Simulation summary

DFT-PBE gives TbMg$_{6}$ in R$\bar{3}$m, No. 166 (remark: 4f moments left out) a net magnetic moment μ of 0.00 μ_B/atom. DFT-r2SCAN predicts that InGa4As4P in I-4 has a net magnetic moment μ of 0.00 μ_B/atom. r²SCAN+rVV10 predicts that Bi$_{2}$Al$_{5}$Se$_{8}$Br$_{5}$ in P3m1, No. 156 has a net magnetic moment μ of 0.00 μ_B/atom. r²SCAN+U gives Li$_{4}$V$_{2}$O$_{7}$ in P1, No. 1 a net magnetic moment μ of 0.00 μ_B/atom. DFT-PBE predicts that FeRh$_{3}$N in P4/mmm, No. 123 has a net magnetic moment μ of 0.00 μ_B/atom. DFT-PBE gives CaZnSi in P6$_{3}$/mmc, No. 194 a net magnetic moment μ of 0.00 μ_B/atom. DFT-r2SCAN predicts that Rb$_{2}$K$_{4}$Kr$_{3}$Te$_{3}$ in I4/mmm, No. 139 has a net magnetic moment μ of 0.00 μ_B/atom. DFT-r2SCAN gives VTc$_{2}$Ga in Fm$\bar{3}$m, No. 225 a net magnetic moment μ of 0.00 μ_B/atom. DFT-r2SCAN predicts that B2 Ta2 Tc1 in No. 127 has a net magnetic moment μ of 0.00 μ_B/atom. r²SCAN+U predicts that LiCo$_{2}$O$_{3}$ in C2/m, No. 12 has a net magnetic moment μ of 0.00 μ_B/atom. DFT-PBE gives CrSeF in Cm, No. 8 a net magnetic moment μ of 1.00 μ_B/atom. r²SCAN+rVV10 predicts that ReCl$_{4}$ (rhenium tetrachloride) in P2/c, No. 13 has a net magnetic moment μ of 0.00 μ_B/atom. DFT-r2SCAN gives GaTeI in P3m1, No. 156 a net magnetic moment μ of 0.00 μ_B/atom. DFT-r2SCAN gives Li2MgTiO4 in I4/mmm a net magnetic moment μ of 0.00 μ_B/atom. DFT-r2SCAN predicts that Li$_{3}$CuTe$_{2}$ in I$\bar{4}$2d, No. 122 has a net magnetic moment μ of 0.00 μ_B/atom. r²SCAN+rVV10 predicts that Sr$_{2}$GeWO$_{6}$ in R3, No. 146 has a net magnetic moment μ of 0.00 μ_B/atom.